DFT results

With harmonic transition-state theory on r2SCAN+rVV10//rev-vdW-DF2, we obtain for the CH$_3$OH* → CH$_3$O* + H* step on the (101) face of Al/Cu-terminated θ-CuAl$_2$ (remark: the same calculation in rev-vdW-DF2 missed its lab check on barriers) a log10 of the forward rate constant in s⁻¹ (200 °C) of 9.4, a log10 of the forward rate constant in s⁻¹ (300 °C) of 10.0, a log10 of the forward rate constant in s⁻¹ (400 °C) of 10.4, a log10 of the backward rate constant in s⁻¹ (300 °C, per site at unit coverages) of 0.9 and a log10 of the reaction probability per collision from the gas (300 °C) of -0.1. Calculations on the Ar interstitial (Ar$_\text{i}$) in zinc telluride with HSE06 yield a distance from the Ar atom to its nearest neighbour, Zn (charge 0) of 2.76 Å. Calculations on the Pd_3 cluster on the clean wurtzite ZnO(10$\bar{1}$0) surface (lowest total energy among the structures sampled, no cluster-surface reaction) with r2SCAN+rVV10 (remark: this method missed its lab check; this method wrongly makes the bulk metal magnetic) yield an energy per atom relative to the bulk metal of 1.55 eV. Calculations on W migration by the vacancy mechanism in RuSi in Pm-3m (on Ru's site, paired with a vacancy of Ru) with RPBE on r2SCAN geometries (remark: the same calculation in r2SCAN missed its lab check; may not be converged with the cell's size) yield an activation energy of diffusion at a fixed vacancy concentration of 3.45 eV. Calculations on an O atom (bonded to 1 In, 1 Ga and 1 Zn at 1.80 to 2.20 Å) in a-In–Ga–Zn–O with cation ratio In:Ga:Zn = 2:1:2 (defect-free quenched configuration #7) with LAK on r2SCAN geometries (remark: such values missed their lab check; a learned potential made the glass; the sign means little, as η is near 1) yield a quadrupole coupling C_Q of ¹⁷O of 3.35 MHz. Calculations on the reaction Ti(Cp)* + H* → Ti* + CpH* on Si/Ti-terminated C54-TiSi2(131) (axes a < b < c) with RPBE//rev-vdW-DF2 (remark: only an estimate, as no saddle converged) yield an activation barrier from the separately adsorbed reactants of 2.57 eV. Calculations on a recoiling Se atom in tungsten diselenide (2H, 3-fold W-coordinated PKA, 150 atoms, T = 0 K, r2SCAN+rVV10 lattice constants, PKA direction [0.7 0.3 -1 0.48] at 31° to a bond, impact parameter 0.9 Å on the Se atom 4.6 Å ahead, one run, E$_{PKA}$ = 67.5 eV) with HSE06 on r2SCAN geometries (remark: not checked against measurements) yield an energy stored in the relaxed damage of 6.89 eV. With LAK on r2SCAN geometries, we obtain for an O atom (bonded to 2 In and 2 Zn at 1.96 to 2.29 Å) in a-In–Ga–Zn–O with cation ratio In:Ga:Zn = 5:1:6 (defect-free quenched configuration #6) (remark: such values missed their lab check; a learned potential made the glass) a quadrupole coupling C_Q of ¹⁷O of -2.20 MHz.